1. GaAs (F-43m, No. 216), Te_As at the Ga core of the perfect 60° dislocation, Burgers vector 1/2⟨110⟩, line along ⟨110⟩, glide plane (111), core structure: glide set, with a 5/7 ring and a single period, one defect per 16.0 Å of line: r2SCAN (remark: this method missed its lab check in Si; includes the potential of a charged line, which depends on the cell) binding energy to the dislocation (positive if they attract, Fermi level 0.16 eV above the valence band) 0.33 eV, binding energy to the dislocation (positive if they attract, Fermi level 0.72 eV above the valence band) 0.33 eV
2. SiC (F-43m), interstitial Na at the C core of the 30° Shockley partial, Burgers vector 1/6⟨112⟩, line along ⟨110⟩, glide plane (111), core structure: glide set, with its core atoms paired along the line, one defect per 12.3 Å of line: dielectric-dependent r2SCAN hybrid on r2SCAN geometries (remark: the same calculation in r2SCAN missed its lab check in Si) binding energy to the dislocation (positive if they attract, charge +1) 4.50 eV
3. Si (Fd-3m, No. 227), interstitial F at the perfect 60° dislocation, Burgers vector 1/2⟨110⟩, line along ⟨110⟩, glide plane (111), core structure: glide set, with a 5/7 ring and its core atoms paired along the line, one defect per 15.4 Å of line: r2SCAN (remark: this method missed its lab check; the clean dislocation would itself be charged) binding energy to the dislocation (positive if they attract, charge +1) 1.16 eV
4. InP (F-43m, No. 216), Si_P at the In core of the 30° Shockley partial dislocation, Burgers vector 1/6⟨112⟩, line along ⟨110⟩, glide plane (111), core structure: glide set, with its core atoms paired along the line, one defect per 16.7 Å of line: HSE06 on r2SCAN geometries (remark: the same calculation in r2SCAN missed its lab check in Si; includes the potential of a charged line, which depends on the cell) binding energy to the dislocation (positive if they attract, Fermi level 0.83 eV above the valence band) 0.66 eV, binding energy to the dislocation (positive if they attract, Fermi level 1.33 eV above the valence band) 0.15 eV
5. GaP (F-43m), Si on P's site at the perfect screw dislocation, Burgers vector 1/2⟨110⟩, line along ⟨110⟩, core structure: glide set, reconstructed with a double period, one defect per 15.4 Å of line: r2SCAN (remark: this method missed its lab check in Si) binding energy to the dislocation (positive if they attract, Fermi level 0.16 eV above the valence band) 1.28 eV, binding energy to the dislocation (positive if they attract, Fermi level 1.38 eV above the valence band) 0.73 eV
6. AlAs (F-43m, No. 216), Be substituting for Al at the Al core of a 90° Shockley partial, Burgers vector 1/6⟨112⟩, line along ⟨110⟩, glide plane (111), core structure: glide set, with the double-period reconstruction, one defect per 16.1 Å of line: r2SCAN (remark: this method missed its lab check in Si; includes the potential of a charged line, which depends on the cell) binding energy to the dislocation (positive if they attract, Fermi level at mid-gap, charge +1 at the core and -1 in the bulk) 0.70 eV, binding energy to the dislocation (positive if they attract, charge -1) -0.26 eV